First-principles data

formula	symmetry	system	theory	remark	result
reaction Ru(hfac)2(CO)2* + O* → Ru(hfac)(CO)2* + CF3C(O)2CHC(CF3)O* on Ru(0001)	-	hfac: hexafluoroacetylacetonate	rev-vdW-DF2	this method puts whole depositions too far uphill	ΔE$_r$ (each adsorbed species calculated separately) -0.47 eV
amorphous indium gallium oxide with an atomic In:Ga ratio of 2:1	-	In atom (bonded to 6 O at 2.12 to 2.28 Å) (the lower in coupling of 2 such), undefected host, quenched structure no. 1	r²SCAN with semicore states	such values missed their lab check, which had only other elements; a learned potential made the glass; the sign means little, as η is near 1	quadrupole coupling constant C_Q of ¹¹⁵In -71 MHz
HBr/amorphous SiO$_2$ adsorption system, dried surface with strained, exposed silicon and 1.4 free OH per nm²	-	0.69 intact molecules per nm²	rev-vdW-DF2//r²SCAN+rVV10	the same calculation in r2SCAN+rVV10 missed its lab check; one small patch, and a learned potential made the glass; the surface is metastable, as it has a lower form	adsorbate binding energy E$_b$ (more negative = stronger binding) -0.40 eV
O vacancy near the amorphous SiO$_2$/amorphous InGaZnO$_4$ interface	-	mixed Ga/In/Zn coordination (1/1/1), 2.2 Å inside a-InGaZnO$_4$ from interface 1	HISS	one site in one model; shallow levels aren't counted; a lower structure may be missing	stable charge state at the VBM of amorphous InGaZnO$_4$ 2 e; q(E$_F$ = E$_{CBM}$), a-InGaZnO$_4$ 0.00 e
coherent, periodic (001) multilayer of perovskite-phase SrTiO$_3$ and SrSnO$_3$	-	alternating 1 and 1 cation planes, zero stress	HSE06 on r²SCAN+rVV10 geometries	not checked against measurements	energy measured from the phase-separated perovskites 0.5 SrTiO$_3$ + 0.5 SrSnO$_3$ 34.4 meV per formula unit
InGaZnO$_4$ (amorphous, low density, 5.24 g/cm³)	-	Ga atom (bonded to 4 O; 2.96 Å from the defect) at an O vacancy holding one H (charge +1; as H on metal; the missing O was bonded to 2 In and 1 Ga; nearest metals In at 2.0 Å, Ga at 2.0 Å, In at 2.1 Å, Ga at 3.0 Å and In at 3.5 Å)	DFT (r2SCAN)	not checked against measurements; a learned potential made the glass; without the cell's charged background, about 0.2 eV higher per unit of positive charge; with the core hole its sign may differ	initial-state ΔBE(Ga 1s) vs. the Ga mean in the defect-free film 0.58 eV; initial-state Ga 1s core-level shift (CLS) from the same atom's binding energy in the pristine structure 0.04 eV
bare TiN(100)	-	reaction Ru(dmbd)(CO)3 → Ru(dmbd)(CO)2* + CO* (Ru(dmbd)(CO)3 = tricarbonyl(2,3-dimethylbutadiene)ruthenium) at a full inhibitor layer of trimethoxy(propyl)silane (bound by Si(nPr)(OMe)3 → SiC5H13O2* + CH3O*; 1.7 per nm²), 1.78 nm² cell	r²SCAN+rVV10	an unconfirmed saddle	reacting Ru–C bond distance at the saddle point 3.23 Å; reacting C–Ti bond distance at the saddle point 2.91 Å
Si(001)–SiO$_2$ interface	-	O atom (bonded to 2 Si at 1.60 to 1.62 Å with an angle of 143°; 3.8 Å from the defect's centre; 0.1 Å into the Si from the interface) at N on Si's site with added H (charge 0; 3.5 Å into the Si from the interface) in a stack	PBEsol ΔSCF on HSE06 geometries	atoms' shifts narrowly missed their lab check; one small model of the interface	O 1s binding energy shift with respect to the same atom without the defect -0.04 eV; contribution of initial-state effects to the oxygen 1s XPS shift compared with the same atom without the defect -0.13 eV; final-state (screening) contribution to the O 1s binding energy shift relative to the same atom in the defect-free structure 0.09 eV
HF adsorbate on RuAl(100), Al-terminated	-	-	optB88-vdW//rev-vdW-DF2	the same calculation in rev-vdW-DF2 missed its lab check; some starts fell apart, so it may be short-lived	adsorption energy ΔE$_{ads}$ (exothermic negative) -0.32 eV
gaseous RuMeF3⁻	-	quartet, anion of: trifluoro(methyl)ruthenium	ωB97M-V//ωB97X-D3(BJ)	-	doublet–quartet electronic energy gap (E$_D$ − E$_Q$) 0.45 eV
attack of aqueous F⁻ on the oxide of SiGe (modeled by the GeF$_3$-OSiH$_3$ cluster) with rupture of the Ge–O bond	-	associative attack at 1 molar etchant, with 3 more water molecules included explicitly	ωB97M-V/SMD//B3LYP-D4	this method missed its lab check	Gibbs free energy of the fourth transition state (Ge-O bond cleavage) relative to the separated reactants at 25 °C -44.2 kJ mol⁻¹; relative free energy of the product complex (PC) at 25 °C, with the sum of the isolated reactants set to zero -68.3 kJ mol⁻¹
a-Al$_2$O$_3$ (7.2 OH/nm²)	-	reaction MoCl5 → MoCl4* + Cl* (with one of the surface's O pulled off it and onto the Mo in the product's settled form, so that the unit has no bond to the surface), lateral cell area: 1.11 nm²	rev-vdW-DF2//r²SCAN+rVV10	r2SCAN+rVV10 missed its lab check on barriers; a higher saddle may lie on the way; one patch of a glass that a learned potential made; other bonds change too; the slab has a lower form	energy of the transition state with respect to the separated reactants -1.41 eV
ordered Sc$_{0.125}$Al$_{0.875}$N	Cm, No. 8	silicon atom occupying an aluminum lattice site (Si$_{\mathrm{Al}}$), ordered compound, not a random alloy, Wyckoff site 4b, 4 × N at d$_{avg}$ = 1.89 Å	r²SCAN with HSE06 band edges	a further charge may be stable; this method missed its lab check	highest stable defect charge state 1 e; lower limit of the stable charge states 0.00 e
Ge	-	substitutional phosphorus (P$_{\mathrm{Ge}}$), in the q = +1 charge state	DFT (r2SCAN)	-	P self-force constant (same in all directions) 10.6 eV/Å²
freestanding (001)-oriented tetragonal HfO$_2$ (P42/nmc) thin film with a thickness of 6 cation layers	-	orientation given for a 3.6 × 3.6 × 5.2 Å bulk cell, each surface carrying 4 adsorbed H$_2$O per 25 Å²	r²SCAN on r²SCAN+rVV10 geometries	the same calculation in r2SCAN+rVV10 missed its lab check; the film left that phase as it relaxed, and what it became depends on the search	adsorption energy per H$_2$O relative to the bare film (negative if favorable) -1.110 eV
barium iridium phosphide (BaIr$_2$P$_2$)	I4/mmm, No. 139	relaxed using the r2SCAN functional	LAK	-	resistivity–mean free path product for transport along a, constant-λ approximation 14.4 ×10⁻¹⁶ Ω m²; (ρ₀λ)_c, constant mean free path 16.5 ×10⁻¹⁶ Ω m²; product of bulk resistivity and electron mean free path ρ$_{0λ}$ (constant λ, conductivity averaged over directions) 15.1 ×10⁻¹⁶ Ω m²
freestanding (001)-oriented Hf$_{0.5}$Zr$_{0.5}$O$_2$ thin film 6 cation layers thick, cut from the ferroelectric orthorhombic Pca2_1 phase	-	P ∥ c, alternating Hf/Zr planes, 4 H$_2$O(ads) per face and 1 H⁺ moved (P+ face → P− face) per 26 Å²	r²SCAN on r²SCAN+rVV10 geometries	not checked against measurements; some molecules are loosely bound and turn easily; sensitive to the arrangement of H	vacuum level on the side the polarization points toward minus that on the opposite side -0.16 eV
gas-phase electron-impact dissociative ionization e + Te(CF$_3$)$_2$ → Te(CF$_3$)⁺ + CF$_3$ + 2e	-	-	PBE0-D3(BJ)//ωB97X-D3(BJ)	not checked against measurements	0 K thermochemical limit for the reaction 11.25 eV
thermal-mode ALD of Al3Ti, step 1 Ti(C6H6)2, step 2 AlCl3, step 3 H2, on the Al-terminated Al3Ti(110) growth surface	-	doses: 10 Pa for 2 s then 100 Pa for 10 s then 100 Pa for 10 s, with 5 s purges	a mean-field microkinetic model on rev-vdW-DF2 (worse than guessing on published processes)	this model missed its lab check; the model has no sink for the precursor's carbon, so any that stays limits growth; saturation is unsure, as dense layers rebuild the surface; no growth of Al3Ti, with solid TiC favoured; that may be false, as this functional puts deposition too far uphill; not yet steady; the lack of growth may be false, as a ligand can't leave in the model	net Al gain per ALD cycle at a substrate temperature of 200 °C -0.0065 atoms/nm²; net Ti gain per ALD cycle at a substrate temperature of 200 °C 0.00 atoms/nm²
wz-Ga$_{0.75}$Sc$_{0.25}$N with a cation-site B concentration of 4.17%	-	cell relaxed to zero stress, single Ga$_{34}$Sc$_{12}$B$_2$N$_{48}$ SQS, all units switched together via the layered hexagonal phase	HSE06 on r²SCAN+rVV10 geometries	-	theoretical E$_{gap}$ (at the transition state) 2.81 eV
gas-phase reaction AlMe2(OEt) → AlHMe2 + MeCHO	-	-	PBE0-D3(BJ)	not checked against measurements; the saddle lies below the separated products	one-step enthalpic barrier at 298 K 152.1 kJ mol⁻¹; one-step activation entropy at 298 K and 1 bar -16 J/(mol K)
amorphous multicomponent oxide with In, Ga and Zn cations in a mole ratio of 5:1:6	-	Zn atom (neighbours O at 1.92, 1.97 and 1.98 Å; nearest metal Zn at 2.87 Å; 1.93 Å from the defect) at an O vacancy (charge +1; the missing O was bonded to 1 In and 2 Zn; nearest metals Zn at 1.9 Å, Zn at 1.9 Å, In at 2.3 Å, Zn at 2.8 Å and Zn at 3.1 Å)	DFT (r2SCAN)	not checked against measurements; a learned potential made the glass; it may ionize in a larger cell; the isotropic part lacks core polarization; this form is never the stable one in HSE06	zinc-67 isotropic hyperfine constant 163 MHz; principal ⁶⁷Zn hyperfine coupling constant of smallest magnitude 155 MHz; ⁶⁷Zn hyperfine principal value (intermediate in magnitude) 157 MHz; largest-magnitude principal value of the ⁶⁷Zn hyperfine tensor 178 MHz
amorphous Ta2O5 with 4.7 OH per nm²	-	reaction [C2H5O]* + Ru(tmm)(CO)3 → [C2H5O]Ru(tmm)(CO)2* + CO (Ru(tmm)(CO)3 = tricarbonyl(trimethylenemethane)ruthenium) at a full inhibitor layer of ethanol (bound by EtOH + OH* → C2H5O* + H2O; 4.7 per nm²), 1.27 nm² cell	HSE06-D3(BJ)//r²SCAN+rVV10	not checked against measurements; from a constrained structure, not a true saddle; one patch of a glass that a learned potential made; the slab has a lower form; the true top may be higher	energy of the transition state with respect to the separated reactants 1.71 eV; barrier height measured from the adsorbed state 2.26 eV
rhombohedral MoS$_2$	-	interstitial chromium atom (Cr$_{\mathrm{i}}$)	r²SCAN+rVV10 with HSE06 band edges	a lower state may be missing; a further charge may be stable	lower limit of the stable charge states 0.00 e